First-principles data

- the reaction HCOOH* → HCO* + OH* on Rh(111) precovered with 1.9 acac per nm², 1.57 nm² cell, acac: acetylacetonate: harmonic transition-state theory on RPBE//rev-vdW-DF2 log10 k_fwd (s⁻¹) at 200 °C 5.3, log10 k_fwd (s⁻¹) at 300 °C 6.4, log10 k_fwd (s⁻¹) at 400 °C 7.3, log10 of the reverse reaction rate per site in s⁻¹ at unit coverages and 300 °C 9.9
- the reaction cyclo[CH2CH2CH2CH2CH2]* → cyclo[CH2CH2CH2CH2CH]* + H* on Ir(100): harmonic transition-state theory on r²SCAN+rVV10//rev-vdW-DF2 (remark: the same calculation in rev-vdW-DF2 missed its lab check on barriers) log10 k_fwd (s⁻¹) at 200 °C 10.1, log10 k_fwd (s⁻¹) at 300 °C 10.7, log10 k_fwd (s⁻¹) at 400 °C 11.0, log10 of the reverse reaction rate per site in s⁻¹ at unit coverages and 300 °C 5.2, log10 of the reaction probability per gas-surface collision at 300 °C 0.0